{"compound": "ScHf2NbCo8", "space_group": "R3m", "method": "r2SCAN", "smallest cobalt–cobalt separation d_min [angstrom]": 2.41, "distance between the nearest hafnium and cobalt atoms [angstrom]": 2.80, "distance between the nearest niobium and cobalt atoms [angstrom]": 2.82, "distance between the nearest scandium and cobalt atoms [angstrom]": 2.84}
{"compound": "NaInCl2F2", "space_group": "P2/c", "method": "r2SCAN", "distance between the nearest indium and fluorine atoms [angstrom]": 2.05, "distance between the nearest sodium and fluorine atoms [angstrom]": 2.26, "distance between the nearest indium and chlorine atoms [angstrom]": 2.52}
{"compound": "PrAu2Al2", "space_group": "P4/nmm", "method": "r2SCAN", "distance between the nearest gold and aluminum atoms [angstrom]": 2.51, "distance between the nearest praseodymium and aluminum atoms [angstrom]": 3.36}
{"compound": "Fr2PaAt6", "space_group": "Fm-3m", "method": "r2SCAN+rVV10", "distance between the nearest protactinium and astatine atoms [angstrom]": 3.12, "distance between the nearest francium and astatine atoms [angstrom]": 4.31}